Task: estimate the r2SCAN+rVV10 result for orthorhombic Ga<sub>2</sub>Al<sub>4</sub>O<sub>8</sub>(O<sub>2</sub>) (space group Pnnm).
Answer: heat of formation -2.65 eV/atom